DFT results

Ta3W3Si2Ge (P-62m) / AM05 (remark: doubtful: it includes the strain energy of another functional's geometry) / ΔE_mix vs. P-62m TaWSi and P-62m TaWGe 49.50 meV/atom